First-principles data

Calculations on the reaction HfCp(NMe2)3 → C11H22HfN3* + H* (by C-H scission; HfCp(NMe2)3 = (cyclopentadienyl)tris(dimethylamido)hafnium) at a full inhibitor layer of 1,3-dimethylimidazol-2-ylidene (bound by IMe → C5H7N2* + ½ H2; 3.4 per nm²), less one molecule per cell, on clean Cu(111) (A = 1.48 nm² per cell) with r2SCAN+rVV10 (remark: an unconfirmed saddle; the inhibitors move aside, over an unknown barrier) yield a reacting C–H bond distance at the saddle point of 2.09 angstrom, a reacting H–Cu bond distance at the saddle point of 3.15 angstrom and a reacting C–Cu bond distance at the saddle point of 4.09 angstrom. Calculations on the reaction Hf(NMe2)4 → C8H23HfN4* + H* (by C-H scission; Hf(NMe2)4 = tetrakis(dimethylamido)hafnium) at a full inhibitor layer of 1,2,4-triazole (bound by triazole → C2H3N3*; 3.8 per nm²), less one molecule per cell, on clean Ru(0001) (A = 1.57 nm² per cell) with r2SCAN+rVV10 (remark: an unconfirmed saddle) yield a reacting C–H bond distance at the saddle point of 1.58 angstrom, a reacting H–Ru bond distance at the saddle point of 1.72 angstrom and a reacting C–Ru bond distance at the saddle point of 2.37 angstrom.